Computed values

Within DFT-HSE06, the (001) surface of LaO3 (Cmcm) (8.3 Å film) is found to have a theoretical band gap of 2.04 eV.
Within optB88-vdW, the (010) surface of La3NTeSe (P21/m) (4.2 Å thick) (remark: doubtful: it includes the strain energy of another functional's geometry) is found to have a surface energy of 0.82 J/m².
Within r2SCAN+SOC, In substituting for Si in CsCl-type RuSi (Pm-3m) (1 in 16) is found to have a density of states within about 0.4 eV of the Fermi level of 0.138 states/eV per atom.
The (100) surface of Hf3NiGe2 (Pnma) (10.6 Å film) was studied in DFT-PBEsol, where its density of states within about 0.2 eV of the Fermi level equals 0.682 states/eV per atom.
The (110) surface of AuInSb (F-43m) (9.4 Å film) was studied in DFT (LDA), where its work function equals 4.52 eV.
Within DFT-HSE06, the (100) surface of V3PtN (C2/m) (13.2 Å film) is found to have a density of states within about 0.2 eV of the Fermi level of 0.540 states/eV per atom.
Co3Pt3Cu (R3m) was studied in EAM (force field), where its shear modulus (Hill average) equals 60.28 GPa, its Young's modulus (Hill average) equals 163.9 GPa, its elastic constant C11 equals 296.5 GPa, its elastic constant C12 equals 160.0 GPa, its elastic constant C13 equals 135.7 GPa and its elastic constant C33 equals 293.5 GPa.
Within DFT-r2SCAN, a slab cut parallel to the (10-10) plane of Ni2Zn2Ge (ca. 14 Å thick, in the ordered crystal's own setting) is found to have a density of states within about 0.2 eV of the Fermi level of 0.440 states/eV per atom.